Simulation summary

| crystal | space group | system | method | energy relative to the R3 order with 75% unlike pairs [meV/atom] |
|---|---|---|---|---|
| Ga2ScAlO6 | R3 | R3 order with 12% unlike pairs | SevenNet-0 (machine-learned potential) | 2.335 |